{"formula": "the reaction TiCpCl3* → Ti(cyclo[CCHCHCHCH])Cl3* + H* on Al-terminated γ-TiAl(110) precovered with 7.3 CH3 per nm²", "case": "1.37 nm² cell", "xc": "r2SCAN+rVV10//rev-vdW-DF2", "remark": "the same calculation in rev-vdW-DF2 missed its lab check on clean surfaces' barriers; the surface itself rearranges; the energy of spin polarization is rev-vdW-DF2's; the layer rearranges into a lower form than its reference; the barrier may be too high, as the path starts above the reactants' lowest state; counts from the reactant's rearranged layer; the top may be too high, as its layer is in a higher form than the reactant's; a lower path, on which other bonds change too, may exist; the slab's lower magnetic state isn't used", "activation energy from the adsorbed reactant [eV]": 2.58}
{"formula": "α-Ti", "case": "Heᵢ diffusion, path: the lowest for long-range travel", "xc": "GGA-PBEsol", "remark": "a rival form or path lies close; this method missed its lab check", "energy barrier to migration with the cell volume changed hydrostatically by -1.5% [eV]": 0.334, "energy barrier to migration with the cell volume changed hydrostatically by +1.5% [eV]": 0.330, "activation energy for migration under -2% biaxial strain in the (001) plane [eV]": 0.326, "migration energy at -1% strain under uniaxial stress along [100], most favorable orientation [eV]": 0.306, "migration energy at +1% strain under uniaxial stress along [100], most favorable orientation [eV]": 0.292}
{"formula": "amorphous 3:2:1 indium-gallium-zinc oxide", "case": "In atom (neighbours O at 2.13, 2.15, 2.16, 2.20 and 2.22 Å; H at 1.88 Å; nearest metal Ga at 3.08 Å; 1.88 Å from the defect) at an O vacancy holding two H (charge +2; as one H on metal and a hydroxyl; the missing O was bonded to 2 In and 1 Ga; nearest metals In at 2.0 Å, In at 2.1 Å, Ga at 2.8 Å, Ga at 3.0 Å and Ga at 3.4 Å)", "xc": "HSE06 on r2SCAN geometries", "remark": "such values missed their lab check, which had only other elements; a learned potential made the glass; the sign means little, as η is near 1", "C_Q(¹¹⁵In) [MHz]": 118, "EFG asymmetry parameter η": 0.95}
{"formula": "bixbyite Y₂O₃", "case": "pair made of Zr on the Y site and Ca on the Y site (ZrY–CaY), charge -1, spin 1/2, on the Y site with 6 O at a mean 2.28 Å and the Y site with 6 O at a mean 2.28 Å, about C1 symmetry, nucleus: O with 1 Zr at 2.17 Å, 2 Y at 2.26 to 2.35 Å and 1 Ca at 2.44 Å, 2.17 Å from the atom with the most spin", "xc": "DD-PBE0 on HSE06 geometries", "isotropic ¹⁷O hyperfine constant A_iso [MHz]": -14.2, "anisotropic part b of the ¹⁷O hyperfine interaction (A∥ = a_iso + 2b) [MHz]": -1.79, "oxygen-17 quadrupole coupling constant (QCC) [MHz]": -1.42, "atomic spin population (Voronoi partitioning) [electrons]": 0.014}